Calculated properties

Crystal; Symmetry; System; Theory; Remark; Conduction-band effective mass [m₀]
C2F3N; P21/c; at 1.5 GPa; HSE06+D3(BJ); doubtful; 2.71
LaLuO3; P3m1; -1.5% uniaxial deformation along [11-20]; AM05; doubtful; 1.50